First-principles data

Compound  Symmetry  Case  experiment  Theory  Calculated lowest direct bandgap [eV]
cubic BAs  F-43m  at 12 GPa  BAs (F-43m) at ambient pressure: smallest direct gap 4.12 eV (298 K, ellipsometry)  PBE0@PBE  4.836
zincblende InP  F-43m  -  band gap 1.35 eV (cubic (-43m))  GW (G0W0 from PBE)  1.172